Computed values

## RuO$_{2}$ (P4$_{2}$/mnm, #136), +3% biaxial strain in the (110) plane
WC results
density of states within about 0.2 eV of the Fermi level: 0.617 states/eV per atom

## LuCuSnS$_{3}$ (P2$_{1}$/m, #11)
DFT-r2SCAN results
energy of formation: -1.20 eV/atom

## SnPbAuI$_{7}$ (P1, #1)
DFT-PBEsol results
volume: 37.3 Å³/atom

## SrPbF$_{6}$ (R-3m, #166), on the lattice of SrGeF6
DFT-r2SCAN results
theoretical smallest direct gap: 4.244 eV

## LaOBr (P4/nmm, #129)
DFT-PBEsol results
lowest optical phonon at the zone centre (negative if imaginary): 92.45 cm⁻¹

## BaAg3Si (I4mm)
DFT-PBEsol results
density of states within about 0.2 eV of the Fermi level: 0.382 states/eV per atom
shear modulus (Hill average): 21.05 GPa
Young's modulus (Hill average): 57.26 GPa
elastic constant C11: 124.6 GPa
elastic constant C12: 24.24 GPa
elastic constant C13: 55.89 GPa

## ordered Al$_{0.5}$In$_{0.5}$Zr$_{2}$C (P-6m2, #187)
r2SCAN+rVV10 results
density of states within about 0.2 eV of the Fermi level: 0.288 states/eV per atom

## YInGe$_{2}$O$_{7}$ (C2, #5), +1% biaxial strain in the (001) plane
r2SCAN+rVV10+SOC results
energy relative to the unstrained cell: 1.510 meV/atom
mean in-plane stress, positive in tension: 1.811 GPa

## ordered Mg$_{0.75}$Zn$_{0.25}$Te (P-43m, #215)
DFT-PBEsol results
volume: 32.0 Å³/atom

## K$_{2}$ZnCdSTe$_{2}$ (Cm, #8)
DD-r2SCANH results
theoretical band gap: 3.09 eV

## La$_{6}$InAgZn$_{4}$ (I4/mmm, #139)
DFT-HSE06 results
volume: 27.9 Å³/atom

## Ti$_{3}$NbC$_{2}$ (R-3m, #166)
MACE-MPA-0 (machine-learned potential) results
elastic constant C44: 22.66 GPa
Poisson's ratio (Hill average): 0.358
longitudinal speed of sound in a polycrystal: 6.473 km/s
transverse speed of sound in a polycrystal: 3.046 km/s
elastic Debye temperature: 429.1 K

## Sr$_{2}$SnPbSi (Pm, #6), +2.4% biaxial strain in the (010) plane
optB88-vdW results
density of states within about 0.2 eV of the Fermi level: 0.549 states/eV per atom
energy relative to the unstrained cell: 7.028 meV/atom
mean in-plane stress, positive in tension: 1.328 GPa

## AuScS$_{2}$ (R-3m, #166)
DFT (LDA) results
hole mass (harmonic mean over directions): 0.369 m_e
shear modulus (Hill average): 18.18 GPa
Young's modulus (Hill average): 50.50 GPa
elastic constant C11: 83.96 GPa
elastic constant C12: 38.25 GPa

## ordered Sn$_{0.25}$Si$_{0.75}$ (R3m, #160), on the lattice of GeSi3
MS-PBEl results
remark: doubtful: the gap is so narrow that the bands may be crossed or inverted
theoretical band gap: 0.11 eV

## In$_{6}$PAs$_{4}$Sb (P3m1, #156)
PET-OMAD-S (machine-learned potential) results
elastic constant C44: 13.03 GPa
Poisson's ratio (Hill average): 0.334
Vickers hardness (empirical estimate): 2.859 GPa
longitudinal speed of sound in a polycrystal: 3.722 km/s
transverse speed of sound in a polycrystal: 1.857 km/s
elastic Debye temperature: 202.4 K

## CaGeN (P4/nmm, #129), +3% uniaxial strain along [001]
DFT-PBEsol results
density of states within about 0.2 eV of the Fermi level: 0.176 states/eV per atom
energy relative to the unstrained cell: 10.42 meV/atom
uniaxial stress, positive in tension: 6.745 GPa

## K4AuCl3 (Pm-3m)
DFT-HSE06 results
lattice constant a: 6.481 Å
density: 2.804 g/cm³
mean distance to the nearest neighbour: 3.240 Å

## InGaS2 (P3m1)
DFT-r2SCAN results
remark: doubtful: it includes the strain energy of another functional's geometry
energy of formation: -0.71 eV/atom

## In4BPSb4 (R3m)
DFT-PBEsol results
volume: 29.3 Å³/atom

## Cu$_{4}$SeO (P-43m, #215)
DFT (LDA) results
remark: doubtful: the cell and its end members may not have kept one structure
energy of mixing from Cu2O and Cu2Se in the Pn-3m structure: -7.035 meV/atom

## NbCu$_{2}$ (I4/mmm, #139)
HSEsol results
density of states within about 0.2 eV of the Fermi level: 0.631 states/eV per atom
mean Fermi velocity: 5.988 10⁵ m/s

## Ni$_{9}$Ga$_{2}$Ge (P-3m1, #164)
DFT-PBEsol results
bulk modulus: 211 GPa

## In2Al5P3As4 (R3m), -4.5% uniaxial strain along [0001]
DFT-PBEsol results
energy relative to the unstrained cell: 18.12 meV/atom
uniaxial stress, positive in tension: -5.458 GPa

## YbNi$_{4}$Cd (F-43m, #216), -3% biaxial strain in the (111) plane
SevenNet-0 (machine-learned potential) results
remark: without LO-TO splitting
top optical phonon: 301 cm-1

## MgPb2HgTe4 (Pm)
rSCAN results
theoretical smallest direct gap: 0.791 eV

## TiBiS$_{2}$ (P-6m2, #187)
DFT-r2SCAN results
remark: without LO-TO splitting
top optical phonon: 389 cm-1

## TaNb2Au6 (R-3m)
OFR2 results
density of states within about 0.2 eV of the Fermi level: 0.288 states/eV per atom

## Si$_{3}$Se$_{4}$ (Pbam, #55), +1.6% uniaxial strain along [010]
DFT (LDA) results
remark: doubtful: it relaxed to a cell whose proportions differ from the given one's by over 8%
energy relative to the unstrained cell: 1.494 meV/atom
uniaxial stress, positive in tension: 1.522 GPa

## YLuSbTe (C2/m, #12)
DFT-r2SCAN results
density of states within about 0.4 eV of the Fermi level: 0.390 states/eV per atom
highest zone-centre vibration of the computed cell: 177.9 cm⁻¹
energy of mixing from Y2SbTe and Lu2SbTe in the R-3m structure: -0.132 meV/atom

## chalcopyrite MgSiAs2 (I-42d)
PET-OMAD-S (machine-learned potential) results
shear modulus (Hill average): 24.05 GPa
Young's modulus (Hill average): 63.62 GPa
elastic constant C11: 89.82 GPa
elastic constant C12: 44.78 GPa
elastic constant C13: 52.31 GPa
elastic constant C33: 65.41 GPa

## LaNiAl (C2/m, #12)
DFT (LDA) results
density of states within about 0.2 eV of the Fermi level: 0.523 states/eV per atom